Simulation summary

| Crystal | Symmetry | Case | Method | Result |
|---|---|---|---|---|
| AlNb2 | P63/mmc | (11-20) surface, 4.6 Å film | GGA-PBEsol | γ_surf 2.07 J m⁻² |
| scandium aluminum indium nitride (Sc4AlInN6) | #5 | C at the N position (C_N) (site 1 of 3), 1/24 substitution | GGA-PBE | substitution energy 3.62 eV |